Ni3Be3P [R3m]; r2SCAN meta-GGA; G-modulus: 91 GPa; Young's modulus E: 233 GPa
La₂ZnO₄ [Pnma, No. 62]; r2SCAN meta-GGA; G-modulus: 39 GPa; Young's modulus E: 103 GPa
BeGa₂O₄ [I-42d, No. 122]; r2SCAN meta-GGA; G-modulus: 72 GPa; Young's modulus E: 185 GPa
AgCdVO₄ [Pnma, No. 62]; r2SCAN meta-GGA; G-modulus: 32 GPa; Young's modulus E: 86 GPa
HfZrN2 [R-3m]; r2SCAN meta-GGA; G-modulus: 160 GPa; Young's modulus E: 400 GPa
SrHg₃Ti₄O₁₂ [R-3, No. 148]; r2SCAN meta-GGA; G-modulus: 75 GPa; Young's modulus E: 195 GPa
eta-AuSn₄ [Ccce, No. 68]; r2SCAN meta-GGA; G-modulus: 16 GPa; Young's modulus E: 45 GPa; vs experiment: AuSn4 (phase not stated): Young's modulus 71.1 GPa (polycrystal, resonance)
GaSiS [R-3m]; r2SCAN+D4; G-modulus: 27 GPa; Young's modulus E: 67 GPa
SnNb3O8 [Pmmm]; r2SCAN meta-GGA; G-modulus: 99 GPa; Young's modulus E: 260 GPa
TiOS [P2₁3, No. 198]; r2SCAN+U; G-modulus: 66 GPa; Young's modulus E: 173 GPa
ZnB₂O₄ [I-4, No. 82]; r2SCAN meta-GGA; G-modulus: 111 GPa; Young's modulus E: 282 GPa
Hf₄B₄BiS [P-6m2, No. 187]; r2SCAN meta-GGA; G-modulus: 113 GPa; Young's modulus E: 279 GPa
MgAu₂O₄ [P2₁/c, No. 14]; r2SCAN meta-GGA; G-modulus: 44 GPa; Young's modulus E: 114 GPa
Cs₂Sr₂SbAsO₆ [P3, No. 143]; r2SCAN meta-GGA; G-modulus: 19 GPa; Young's modulus E: 47 GPa
Sc₂O₂Te [I4/mmm, No. 139]; r2SCAN meta-GGA; G-modulus: 45 GPa; Young's modulus E: 118 GPa
LaBiS [P4/nmm]; r2SCAN meta-GGA; G-modulus: 40 GPa; Young's modulus E: 99 GPa